HSE06 with spin-orbit coupling where it matters, at 300 K predicts that Al$_2$GeSe [I$\bar{4}$2d] has a m*$_{DOS}$,e (HSE06) of 0.60 m_e.